HSE gives a slab model of the (110) surface of Fe₃Ni₂Pt (thickness: approx. 7 Å, indexing: ordered cell, substitution: Mn for outermost Fe) a calculated band gap of 0.00 eV.
r²SCAN gives neutral Krᵢ in Mg₃Si₂ (P4/mbm) (silicon-rich, 40 atoms/cell) (remark: doubtful) a defect formation energy of 4.43 eV.